Simulation summary

crystal	space group	system	theory	electron affinity [eV]
ordered PbS0.4Se0.4Te0.2	I4mm, No. 107	(100) face, d_slab = 8.6 Å	GGA-PBEsol	3.76